Calculated properties

formula & system & theory & remark & Zn 1s binding energy shift in the initial-state approximation, relative to the Zn mean in the pristine film [eV] & ΔEB(Zn 1s, initial state) with respect to the same site in the defect-free cell [eV] \\
\hline
amorphous oxide of Ga and Zn in the atomic ratio 1:5 & Zn atom (bonded to 4 O; 3.26 Å from the defect) at an O vacancy (charge 0; the missing O was bonded to 4 Zn; nearest metals Zn at 1.5 Å, Zn at 1.8 Å, Zn at 1.9 Å, Zn at 2.5 Å and Zn at 3.3 Å) & r2SCAN meta-GGA & not checked against measurements; a learned potential made the glass; with the core hole its sign may differ & 0.20 & 0.04 \\
amorphous oxide of Ga and Zn in the atomic ratio 1:2 & Zn atom (bonded to 4 O; 3.88 Å from the defect) at interstitial H (charge -1; as a hydroxyl; nearest metals Zn at 2.4 Å, Zn at 2.4 Å, Ga at 2.5 Å, Zn at 2.9 Å and Zn at 3.1 Å) & r2SCAN meta-GGA & not checked against measurements; a learned potential made the glass; metals trap two of the electrons, and in HSE06 such forms are almost never as stable as charge +1; includes a lasting rearrangement of the glass; without the cell's charged background, about 0.2 eV higher per unit of positive charge; with the core hole its sign may differ & 0.06 & 0.22 \\